When a free-standing (112) film of 8 cation layers cut from tetragonal (P42/nmc) HfO2 (indexed on a 3.6 × 3.6 × 5.2 Å cell, with 4 H2O taken up on each face per 36 Å² cell) is calculated with LDA on r2SCAN+rVV10 geometries (remark: not checked against measurements; it may have no barrier to the lower form; only metastable), the E − E_ref (ref.: bulk monoclinic P21/c with isolated H2O at 0 K) is -172.1 meV per cation.
We ran one-shot HSE06 on r2SCAN+rVV10 orbitals and geometries on a free-standing (110) film of 8 cation layers cut from polar orthorhombic (Pca21) Hf0.5Zr0.5O2 (polar axis c, Hf and Zr in alternate planes, with 4 H2O taken up on each face per 37 Å² cell) (remark: not checked against measurements) and found that its E − E_ref (ref.: bulk monoclinic P21/c with isolated H2O at 0 K) is -75.5 meV per cation and its parent-crystal ΔE vs. bulk monoclinic (P21/c) is 66.7 meV per cation.
We ran r2SCAN on r2SCAN+rVV10 geometries on a freestanding (010)-oriented ZrO2 thin film 8 cation layers thick, cut from the ferroelectric orthorhombic Pca2_1 phase (polar axis: c, adsorbed H2O: 2 per face, cell area: 27 Å²) (remark: not checked against measurements) and found that its E − E_ref (ref.: bulk monoclinic P21/c with isolated H2O at 0 K) is 15.7 meV per cation and its parent-crystal ΔE vs. bulk monoclinic (P21/c) is 50.0 meV per cation.